DFT results

Si [Fd-3m], ordered alloy with Ge on 1 of 16 Si sites, neutral Si15Ge cell of symmetry F-43m, in tension along [111], other stresses relaxed by RPBE => true tensile stress σ at ε = 15% 17.4 GPa, true tensile stress σ at ε = 17.5% 17.8 GPa, true tensile stress σ at ε = 20% 17.6 GPa, true tensile stress σ at ε = 22.5% 16.5 GPa
Cu [Fm-3m], in tension along [221], other stresses relaxed by RPBE => true tensile stress σ at ε = 1% 1.40 GPa, true tensile stress σ at ε = 2.5% 3.22 GPa, true tensile stress σ at ε = 5% 5.18 GPa, true tensile stress σ at ε = 6.2% 5.52 GPa, true tensile stress σ at ε = 6.9% 5.56 GPa, true tensile stress σ at ε = 7.5% 5.52 GPa
Al (aluminium) [Fm-3m], strained along the (100) plane normal, no lateral cell relaxation by DFT (PBEsol) (remark: past the first instability in r2SCAN) => true tensile stress σ at ε = 24% 12.4 GPa, true tensile stress σ at ε = 27% 12.8 GPa, true tensile stress σ at ε = 30% 13.1 GPa, true tensile stress σ at ε = 33% 13.2 GPa, true tensile stress σ at ε = 36% 13.2 GPa, true tensile stress σ at ε = 39% 13.1 GPa
AlN (aluminium nitride) [P63mc], ordered alloy with Sc substituting for 1 of 4 Al atoms, wurtzite-type, uncharged Al3ScN4 cell in space group P3m1 with full (0001) monolayers of Sc, [0001] tensile loading with all other stresses relaxed to zero by RPBE => true tensile stress σ at ε = 1% 2.38 GPa, true tensile stress σ at ε = 2.5% 6.13 GPa, true tensile stress σ at ε = 5% 12.6 GPa, true tensile stress σ at ε = 7.5% 18.8 GPa, true tensile stress σ at ε = 10% 24.0 GPa, true tensile stress σ at ε = 12.5% 27.8 GPa
SiO2 [P3121], α-quartz structure, in tension along [10-10], other stresses relaxed by DFT (PBEsol) => true tensile stress σ at ε = 1% 0.67 GPa, true tensile stress σ at ε = 2.5% 1.61 GPa, true tensile stress σ at ε = 5% 3.45 GPa, true tensile stress σ at ε = 7.5% 6.01 GPa, true tensile stress σ at ε = 8.8% 7.67 GPa, true tensile stress σ at ε = 10% 9.42 GPa
Ta (elemental tantalum) [Im-3m], stretched along [100], otherwise unconstrained by RPBE => true tensile stress σ at ε = 1% 1.25 GPa, true tensile stress σ at ε = 2.5% 3.16 GPa, true tensile stress σ at ε = 5% 6.09 GPa, true tensile stress σ at ε = 7.5% 8.23 GPa, true tensile stress σ at ε = 10% 10.1 GPa, true tensile stress σ at ε = 12.5% 11.5 GPa
LiTaO3 [R3c], LiNbO3-type structure, in tension along [10-10], other stresses relaxed by r2SCAN meta-GGA => true tensile stress σ at ε = 10% 13.2 GPa
RuSi (ruthenium monosilicide) [Pm-3m], stretched along [100], otherwise unconstrained by r2SCAN meta-GGA (remark: past the first instability in r2SCAN) => true tensile stress σ at ε = 8.8% 28.6 GPa, true tensile stress σ at ε = 10% 29.8 GPa, true tensile stress σ at ε = 10.9% 29.8 GPa, true tensile stress σ at ε = 12.5% 29.3 GPa, true tensile stress σ at ε = 15% 27.9 GPa
NiAl (nickel monoaluminide) [Pm-3m], pulled along [100] under a steady isostatic pressure of 4 GPa, otherwise free to deform, stress and strain zeroed after pressurization by RPBE => true tensile stress σ at ε = 1% 0.97 GPa, true tensile stress σ at ε = 2.5% 2.16 GPa, true tensile stress σ at ε = 5% 3.76 GPa, true tensile stress σ at ε = 7.5% 5.09 GPa, true tensile stress σ at ε = 10% 6.25 GPa, true tensile stress σ at ε = 12.5% 7.27 GPa
NbN [Fm-3m], in tension along [111], other stresses relaxed by r2SCAN meta-GGA (remark: in r2SCAN the structure is unstable, or nearly so, even before it's strained) => true tensile stress σ at ε = 30% 71.6 GPa, true tensile stress σ at ε = 32.5% 78.1 GPa, true tensile stress σ at ε = 35% 84.0 GPa, true tensile stress σ at ε = 37.5% 89.2 GPa, true tensile stress σ at ε = 40% 93.6 GPa, true tensile stress σ at ε = 42.5% 97.1 GPa
Au (gold) [Fm-3m], stretched along [100], otherwise unconstrained by r2SCAN meta-GGA (remark: past the first instability in r2SCAN) => true tensile stress σ at ε = 25% 12.1 GPa, true tensile stress σ at ε = 27.5% 12.6 GPa, true tensile stress σ at ε = 30% 12.8 GPa, true tensile stress σ at ε = 32.5% 12.9 GPa, true tensile stress σ at ε = 35% 12.6 GPa, true tensile stress σ at ε = 37.5% 12.2 GPa
Nb (columbium) [Im-3m], stretched along [110], otherwise unconstrained by RPBE (remark: past the first instability in r2SCAN) => true tensile stress σ at ε = 45% 25.5 GPa
CoSi2 [Fm-3m], fluorite-type structure, in tension along [100], other stresses relaxed by r2SCAN meta-GGA (remark: run without spin, though a magnetic state lies lower at the highest stress) => true tensile stress σ at ε = 1% 1.37 GPa, true tensile stress σ at ε = 2.5% 3.23 GPa, true tensile stress σ at ε = 5% 6.09 GPa, true tensile stress σ at ε = 7.5% 8.68 GPa, true tensile stress σ at ε = 10% 11.0 GPa, true tensile stress σ at ε = 12.5% 13.1 GPa
SiC (carborundum) [F-43m], stretched along [111], otherwise unconstrained by r2SCAN meta-GGA => true tensile stress σ at ε = 1% 5.57 GPa, true tensile stress σ at ε = 2.5% 13.5 GPa, true tensile stress σ at ε = 5% 25.2 GPa, true tensile stress σ at ε = 7.5% 34.9 GPa, true tensile stress σ at ε = 10% 42.2 GPa, true tensile stress σ at ε = 12.5% 46.9 GPa
C (carbon) [Fd-3m], stretched along [211], otherwise unconstrained by r2SCAN meta-GGA => true tensile stress σ at ε = 1% 11.6 GPa, true tensile stress σ at ε = 2.5% 27.8 GPa, true tensile stress σ at ε = 5% 51.4 GPa, true tensile stress σ at ε = 7.5% 70.5 GPa, true tensile stress σ at ε = 10% 84.7 GPa, true tensile stress σ at ε = 12.5% 92.7 GPa
TaN (tantalum(III) nitride) [P-6m2], structure type WC, [0001] tensile test at a constant 4 GPa confining pressure, otherwise relaxed, stress and strain zeroed after hydrostatic loading by RPBE => true tensile stress σ at ε = 15% 80.4 GPa
MoP (molybdenum monophosphide) [P-6m2], WC structure, under uniaxial tensile stress along [10-10] by DFT (PBEsol) => true tensile stress σ at ε = 15% 29.8 GPa, true tensile stress σ at ε = 17.5% 31.2 GPa, true tensile stress σ at ε = 18.4% 31.3 GPa, true tensile stress σ at ε = 20% 31.1 GPa, true tensile stress σ at ε = 22.5% 29.1 GPa
ZnO (zinc monoxide) [P63mc], WZ, [0001] tension, other σ_ij = 0 by RPBE => true tensile stress σ at ε = 1% 1.41 GPa, true tensile stress σ at ε = 2.5% 3.66 GPa, true tensile stress σ at ε = 5% 7.55 GPa, true tensile stress σ at ε = 7.5% 11.5 GPa, true tensile stress σ at ε = 10% 15.1 GPa, true tensile stress σ at ε = 12.5% 17.3 GPa
BN [F-43m], in tension along [100], other stresses relaxed by DFT (PBEsol) => true tensile stress σ at ε = 15% 102.2 GPa, true tensile stress σ at ε = 17.5% 116.4 GPa, true tensile stress σ at ε = 20% 129.4 GPa, true tensile stress σ at ε = 22.5% 141.1 GPa, true tensile stress σ at ε = 25% 151.5 GPa
W (wolfram) [Im-3m], stretched along [221], otherwise unconstrained by RPBE => true tensile stress σ at ε = 27.5% 39.3 GPa, true tensile stress σ at ε = 28.7% 38.7 GPa, true tensile stress σ at ε = 30% 37.6 GPa
Rh (elemental rhodium) [Fm-3m], stretched along [210], otherwise unconstrained by DFT (PBEsol) => true tensile stress σ at ε = 12.5% 23.4 GPa
RuAl (ruthenium monoaluminide) [Pm-3m], relaxed [111] tensile loading at a fixed hydrostatic pressure of −2 GPa, stress and strain measured from equilibrium at that pressure by RPBE => true tensile stress σ at ε = 1% 2.72 GPa, true tensile stress σ at ε = 2.5% 6.32 GPa, true tensile stress σ at ε = 5% 11.2 GPa, true tensile stress σ at ε = 7.5% 14.8 GPa, true tensile stress σ at ε = 10% 17.4 GPa, true tensile stress σ at ε = 12.5% 19.0 GPa
WSi2 [I4/mmm], C11b structure, in uniaxial strain normal to (100), lateral lattice held by r2SCAN meta-GGA (remark: past the first instability in r2SCAN) => true tensile stress σ at ε = 18% 45.9 GPa, true tensile stress σ at ε = 21% 46.8 GPa, true tensile stress σ at ε = 24% 46.4 GPa, true tensile stress σ at ε = 27% 45.4 GPa
MoSi2 (moly disilicide) [I4/mmm], C11b, uniaxial strain ⊥ (110), transverse lattice vectors fixed by RPBE (remark: past the first instability in r2SCAN) => true tensile stress σ at ε = 12% 31.2 GPa, true tensile stress σ at ε = 15% 34.2 GPa, true tensile stress σ at ε = 18% 36.0 GPa, true tensile stress σ at ε = 21% 36.6 GPa, true tensile stress σ at ε = 24% 36.5 GPa, true tensile stress σ at ε = 27% 35.6 GPa
GaAs [F-43m], under a constant hydrostatic pressure of 8 GPa, in tension along [100], other stresses relaxed, stress and strain counted from the hydrostatic state by r2SCAN meta-GGA (remark: past the first instability in r2SCAN) => true tensile stress σ at ε = 27.5% 25.8 GPa, true tensile stress σ at ε = 28.7% 25.9 GPa, true tensile stress σ at ε = 30% 25.7 GPa, true tensile stress σ at ε = 32.5% 24.2 GPa
GaN (gallium mononitride) [P63mc], ordered alloy with In substituting for 1 of 6 Ga atoms, wurtzite-type, uncharged Ga5InN6 cell in space group P31m, [0001] tensile loading with all other stresses relaxed to zero by r2SCAN meta-GGA => true tensile stress σ at ε = 13.8% 30.7 GPa, true tensile stress σ at ε = 15% 28.2 GPa
Si3N4 (trisilicon tetranitride) [P63/m], β-Si3N4 structure, uniaxial strain perpendicular to (10-10), in-plane lattice parameters fixed by DFT (PBEsol) (remark: past the peak, where the crystal may have given way) => true tensile stress σ at ε = 20.5% 46.7 GPa
Ge (germanium) [Fd-3m], pulled along [111] under a steady isostatic pressure of 4 GPa, otherwise free to deform, stress and strain zeroed after pressurization by DFT (PBEsol) => true tensile stress σ at ε = 15% 16.1 GPa, true tensile stress σ at ε = 17.5% 16.8 GPa, true tensile stress σ at ε = 20% 16.9 GPa, true tensile stress σ at ε = 22.5% 16.7 GPa, true tensile stress σ at ε = 25% 16.3 GPa
Al3Sc [Pm-3m], L12 structure, in tension along [110], other stresses relaxed by r2SCAN meta-GGA => true tensile stress σ at ε = 15% 10.8 GPa, true tensile stress σ at ε = 17.5% 11.2 GPa, true tensile stress σ at ε = 20% 11.0 GPa, true tensile stress σ at ε = 22.5% 6.34 GPa
In [I4/mmm], body-centred tetragonal structure, in tension along [001], other stresses relaxed by r2SCAN meta-GGA (remark: in r2SCAN the structure is unstable, or nearly so, even before it's strained) => true tensile stress σ at ε = 45% 4.53 GPa, true tensile stress σ at ε = 47.5% 4.48 GPa, true tensile stress σ at ε = 50% 4.42 GPa
NiSi (nickel monosilicide) [Pnma], MnP-type, b < a < c, uniaxial tension along [011], all other stress components relaxed by r2SCAN meta-GGA (remark: not well converged with the k-mesh, so an early peak may not be real) => true tensile stress σ at ε = 1% 2.38 GPa, true tensile stress σ at ε = 2.5% 5.59 GPa, true tensile stress σ at ε = 5% 9.01 GPa, true tensile stress σ at ε = 6.2% 9.81 GPa, true tensile stress σ at ε = 7.5% 9.84 GPa
TiN (titanium(III) nitride) [Fm-3m], strained along the (110) plane normal, no lateral cell relaxation by RPBE => true tensile stress σ at ε = 1.2% 5.74 GPa, true tensile stress σ at ε = 3% 13.4 GPa, true tensile stress σ at ε = 6% 24.1 GPa